Pb2FeTaO6 (P4/mmm), -3.6% equibiaxial strain in (110), other strain components zero | OFR2 (remark: not the ground state; doubtful) | reflectance R at λ = 589 nm 20.13 % | refractive index at a wavelength of 589 nm 2.610 | extinction coefficient at 589 nm 0.198 | refractive index at a wavelength of 193 nm 2.059 | extinction coefficient at 193 nm 1.900
CoCr2Se4 (C2/m) | PBEsol+SOC | DOS within ~0.2 eV of EF 0.512 states/eV per atom | largest single-site spin moment (m_max) 2.865 μ_B | maximum magnitude of the site-projected orbital moment 0.074 μ_B
Hf4IrZn3 (Pmmm) | GGA-PBEsol | V/N 17 Å³ per atom
MnGeN2 (R-3m) | PBEsol+DMFT (remark: not the ground state) | maximum PM-phase persistent d-shell moment 2.814 μ_B | largest instantaneous d-electron local moment 3.093 μ_B
Hf4Fe3Pt (P4/mmm) | MACE-MPA-0 (machine-learned potential) | C44 52.59 GPa | Hill-averaged Poisson ratio 0.338 | aggregate compressional wave velocity VP 3.797 km/s | speed of sound (shear waves, polycrystal) 1.878 km/s | Debye temperature from elastic constants 248.1 K
A15 Nb3Ge | SG4 | DOS within ~0.2 eV of EF 1.436 states/eV per atom
CsCrS2 (Immm), spins alternating (001) planes | GGA-PBEsol | calculated band gap 0.0 eV
Sc4Pd4SnPb (P4/m) | r²SCAN | DOS within ~0.4 eV of EF 0.482 states/eV per atom
ordered CrS1.5Se0.5 (P3m1) | r2SCAN+rVV10 | V/N 17 Å³ per atom
ordered Sc0.5Al0.5N (C2/m) | GGA-PBEsol (remark: without LO-TO splitting) | top zone-centre optical mode 712 cm⁻¹
Rh3Co2 (Cmmm) | HSE (remark: doubtful) | V/N 13 Å³ per atom
Co3Rh5 (P4/mmm) | MACE-MPA-0 (machine-learned potential) | modulus of rigidity (Hill average) 120.8 GPa | Hill-averaged Young's modulus 309.2 GPa | C11 426.9 GPa | C12 99.92 GPa | C13 182.1 GPa | C33 325.8 GPa
Ti3Co2Ni (C2/c) | GGA-PBEsol | V/N 13 Å³ per atom
MnFe2Pt2Pd5 (P4mm), (001) plane strained biaxially by -2.4% | GGA-PBEsol | out-of-plane strain normal to (001) 2.959 %
Cs2InCl5 (P4/mmm) | r²SCAN | me* 0.66 mₑ
Ga3Al3Sb2PAs3 (Cm), -3% uniaxial strain along [100] | r²SCAN | harmonic mean of the directional hole effective masses 0.188 mₑ | energy relative to the unstrained structure 7.933 meV atom⁻¹ | uniaxial stress (+ tensile, − compressive) -3.410 GPa
PbTi2RuO6 (Fm-3m), at 8 GPa | WC | total magnetic moment per atom 0.4 μB/atom
LaFe2Sn (P6_3/mmc) | r²SCAN (remark: doubtful) | lowest optical phonon frequency at Γ (imaginary shown as negative) -65.01 cm⁻¹
TeSe3O8 (Pm), +2% [010] uniaxial strain, lateral dimensions fixed | DD-r2SCANH | E_onset (α = 10 μm⁻¹) 5.960 eV | reflectance R at λ = 589 nm 10.98 % | refractive index at a wavelength of 589 nm 1.991 | extinction coefficient at 589 nm 0.000 | refractive index at a wavelength of 193 nm 3.074 | extinction coefficient at 193 nm 0.646
Pb3SSeTe (P3m1) | GGA-PBEsol | modulus of rigidity (Hill average) 29.56 GPa | Hill-averaged Young's modulus 74.61 GPa | Hill-averaged Poisson ratio 0.262 | aggregate compressional wave velocity VP 3.343 km/s | speed of sound (shear waves, polycrystal) 1.898 km/s
β-AgBiSe2 | r2SCAN+rVV10 | E_onset (α = 10 μm⁻¹) 1.590 eV | reflectance R at λ = 589 nm 59.84 % | refractive index at a wavelength of 589 nm 6.911 | extinction coefficient at 589 nm 2.501 | refractive index at a wavelength of 193 nm 1.015 | extinction coefficient at 193 nm 1.470
YPt2Ge2 (I4/mmm) | PBEsol+SOC | DOS within ~0.4 eV of EF 0.555 states/eV per atom
Ni4IrCu2 (C2/m) | HSE | V/N 11 Å³ per atom
SrPbGe2O6 (Fm-3m) | WC | modulus of rigidity (Hill average) 122.5 GPa | Hill-averaged Young's modulus 301.0 GPa | C11 313.2 GPa | C12 120.3 GPa | C44 143.8 GPa | Hill-averaged Poisson ratio 0.228